We ran r2SCAN on RuAsP(102) surface (space group P212121, no. 19) and found that its adsorption energy of whole H2 in r2SCAN is -0.57 eV. We ran r2SCAN on AcN2(10-12) surface (space group P3121, no. 152) and found that its adsorption energy of whole H2 in r2SCAN is -0.13 eV. We ran r2SCAN on the (11-1) surface of Co2ZnGa4Ge (space group P2) and found that its adsorption energy of whole H2 in r2SCAN is -0.42 eV. We ran r2SCAN on BaW6O12(10-11) surface (space group R-3, no. 148) and found that its adsorption energy of whole H2 in r2SCAN is -0.20 eV. We ran r2SCAN on the (012) surface of NiCu2ZnSb2 (space group I212121) and found that its adsorption energy of whole H2 in r2SCAN is -0.11 eV. When Th5InAs4(10-110) surface (space group R-3m, no. 166) is calculated with r2SCAN, the adsorption energy of whole H2 in r2SCAN is -0.17 eV. We ran r2SCAN on ordered TiGe0.5Si1.5(001) surface (space group Amm2, no. 38) and found that its adsorption energy of whole H2 in r2SCAN is -0.06 eV. When Ca2Zr3O8(001) surface (space group C2/m, no. 12) is calculated with r2SCAN, the adsorption energy of whole H2 in r2SCAN is -0.09 eV. When MgTaN2(001) surface (space group I41/amd, no. 141) is calculated with r2SCAN, the adsorption energy of whole H2 in r2SCAN is -0.12 eV. We ran r2SCAN on Ta2V3S8(11-1) surface (space group C2/m, no. 12) and found that its adsorption energy of whole H2 in r2SCAN is -0.21 eV. We ran r2SCAN on Y3AlBr3(100) surface (space group Pm-3m, no. 221) and found that its adsorption energy of whole H2 in r2SCAN is -0.28 eV. We ran r2SCAN on YRhGe2(131) surface (space group Cmcm, no. 63) and found that its adsorption energy of whole H2 in r2SCAN is -0.21 eV.